Calculated properties

- gas-phase reaction In(tBu)3 → InH(tBu)2 + Me2C=CH2: transition-state theory on r²SCAN-D4//PBE0-D3(BJ) (remark: not checked against measurements) log10[k∞(200 °C)/s⁻¹] -2.1, log10[k∞(300 °C)/s⁻¹] 0.6, log10[k∞(400 °C)/s⁻¹] 2.4
- clean (100)-oriented TiN surface, inhibitor layer of 1,2-ethanedithiol (bound by ethanedithiol → C2H5S2* + ½ H2), cell footprint 1.78 nm²: r²SCAN+rVV10 (remark: this method missed its lab check on layers' densities and losses; its electronic state is in doubt) reaction energy per additional molecule on increasing the coverage from 3.4 to 3.9 nm⁻² -0.77 eV
- (0001) face of beta-Si₃N₄ carrying 6.0 NH₂ sites and 6.0 NH sites per nm², band of the rock of CH3 bonded to C (the lower in wavenumber of 2 such; 2 modes per cell) at the reacting site after the step N-H* + Hf(MeCp)2Me(OMe) → N-Hf(MeCp)2(OMe)* + CH4, cell covering 1.5 square nanometres: rev-vdW-DF2 (remark: not checked against measurements; the product may have lower forms) IIR per cell (E ⊥ surface) 0.6 km/mol
- HfSi₂ (hafnium silicide) in Cmcm, vacancy-mediated Si self-diffusion jump, Si(4c) → Si(4c) jump between equivalent sites, d = 2.58 Å, fractional displacement (-0.5, 0, -0.5), site with nearest neighbor Si at 2.58 Å: PBEsol + a wind-force scattering model (remark: the same calculation in r2SCAN missed its lab check; its sign is often wrong in transition metals) wind effective valence times resistivity, K, with the current parallel to the atomic jump (negative sign for a wind force along the electron flow) -141 μΩ cm